First-principles data

| Compound | Space group | Method | Remark | Result |
|---|---|---|---|---|
| BeNd2BaO5 | P21/c, monoclinic | r2SCAN shifted to the HSE06 gap | 4f levels left out | onset of direct absorption at 1 per μm 5.85 eV; calculated onset above band gap 0.43 eV; onset of direct absorption at 10 per μm 6.25 eV; direct absorption at 589 nm 0.00 per μm; efficiency of an ideal solar cell 0.5 μm thick by direct absorption 0.0 % |
| NpMg3N4 | I4/mmm, tetragonal | r²SCAN | - | net moment 0.0 μB/atom |
| OsTb3 | Pnma, orthorhombic | r²SCAN | - | volume 27 Å³/atom |
| InRu2NiSc4 | R-3m, rhombohedral | r²SCAN | - | quadrupole coupling size (Ru) 11.1 MHz; highest NQR line (Ru) 3.34 MHz; field gradient Vzz (In) -1.81 ×10²¹ V/m²; field gradient's asymmetry (In) 0.00; quadrupole coupling size (In) 33.8 MHz; highest NQR line (In) 5.64 MHz |
| Zr5Sb3S | P63/mcm | r²SCAN | - | unscreened plasma energy of free electrons 2.85 eV; least unscreened plasma energy over polarisations 2.43 eV; lowest plasmon 18.19 eV; plasmonic quality −ε1/ε2 at 633 nm 0.27; sunlight absorbed by an opaque piece 43 %; daylight through a 10 nm film 29 % |
| Ga2MgSr3 | P4/mmm, tetragonal | r²SCAN | - | interband ε2 (3 eV) 5.2; interband ε2 (5 eV) 3.6 |
| PtPd9Nb2 | P4/mmm, tetragonal | r²SCAN | - | states at the Fermi level 0.34 per eV per atom |
| hexagonal Nb5Ge3 | - | r²SCAN | - | field gradient Vzz (Ge) 8.42 ×10²¹ V/m²; field gradient's asymmetry (Ge) 0.79; quadrupole coupling size (Ge) 39.9 MHz; highest NQR line (Ge) 6.30 MHz |